Simulation summary

Compound & Symmetry & Theory & Diffusion Monte Carlo cohesive energy [eV/atom] \\
\hline
Ca$_{3}$SnSe$_{4}$ & R$\bar{3}$m, No. 166 & diffusion Monte Carlo on cohesion (with LDA's fixed nodes) & 4.31 \\
ordered CdGeAs$_{0.5}$P$_{1.5}$ & C2, No. 5 & diffusion Monte Carlo on cohesion (with LDA's fixed nodes) & 2.98 \\